The etch step (*O)3SiF + CH3F(g) → (*O)2SiF2 + *OCH3 (CH3F breaking the Si-O back bond) on a-SiO2 with 4.1 surface OH sites per nm² (attack on the 1.63 Å bond of the Si with pre-reaction bonds to F (1.58 Å) and O (1.60, 1.61, 1.63 Å), in a cell of 1.45 nm²) was studied in rev-vdW-DF2//r2SCAN+rVV10 (remark: not checked against measurements; one patch of a glass that a learned potential made; one site of one small amorphous model; the reference surface relaxed to a lower form; the surface is metastable, as it has a lower form), where its reactant adsorption energy (negative if bound) equals -0.36 eV and its product energy minus the sum of the isolated reactant energies equals -1.41 eV.
Within HSE06-D3(BJ)//r2SCAN+rVV10, the etch step (*Si)2(*SiCl)SiCl + HCl(g) → (*Si)2SiCl2 + *SiHCl (HCl breaking the Si-Si dimer bond; biaxially strained by +2%) on (2×1)-reconstructed Si(100) surface with each dimer atom capped by a single Cl (in-plane cell area of 1.23 nm²) (remark: not checked against measurements) is found to have a reactant adsorption energy (negative if bound) of -0.16 eV and a product energy minus the sum of the isolated reactant energies of -0.32 eV.